Simulation summary

At the HSE06 on r2SCAN geometries level, an In atom (bonded to 5 O at 2.03 to 2.29 Å) in amorphous InGaZnO4 of low density (5.24 g/cm³) (defect-free, quenched sample 1) (remark: such values missed their lab check, which had only other elements; a learned potential made the glass) shows a quadrupole coupling C_Q of ¹¹⁵In of -233 MHz.